[r2SCAN] Ag2 Al3 Ga1 Tb2 [P2/m, #10], no spin: mass density = 7.24 g/cc, DOS at the Fermi level = 0.381 per eV per atom
[HSE06 with spin-orbit coupling] MgHgSeS [R3m]: ΔE_g (smallest vertical gap minus band gap, HSE06 with SOC) = 0.00 eV, decrease in the HSE06 bandgap on including SOC = 0.12 eV